Q: What does HSE06 on r²SCAN geometries give for GaAs (F-43m) with Hf on 6.25% of the Ga sites (1.4×10²¹ cm⁻³) (periodic array of neutral dopants, at the undoped r2SCAN lattice, no spin-orbit coupling) (remark: not checked against measurements)?
A: The Hf contribution to the conduction band minimum is 0.5 % and the minority-spin CBM minus majority-spin CBM is 0.022 eV.